Computed values

Sr5Ni2Sb [I4/mcm] | DFT-r2SCAN (remark: the magnetic order is undecided) | magnetization M 0.03 Bohr magnetons per atom
sulvanite Cu3NbSe4 [P-43m] | r2SCAN+rVV10 | zero-frequency permittivity ε(0) used in polaron modelling 7.5 | average LO phonon energy 34 meV
Ta2SiC [P6_3/mmc] | DFT-r2SCAN | rms Fermi velocity 6.27 10⁵ m/s | a-axis plasma energy ħω_p 4.12 eV | plasma frequency along the b axis 4.12 eV | plasma frequency along the c axis 5.38 eV
(110)-oriented sillenite-type Bi12SiO20 surface | DFT-r2SCAN | ionization potential (IP) 5.56 eV